Simulation summary

Formula; Case; Functional; Remark; F–Al bond length [angstrom]
AlN(0001) with 0.75 F per top-layer Al atom; "surface F atom (bonded to Al; level with the adsorbate-free surface's top heavy atom; one of 3 alike) beside intact adsorbed ZrCl4, coverage 1.00 per nm²"; r²SCAN+rVV10; "the slab has an unscreened polarization field; a bond of the surface opens"; 1.65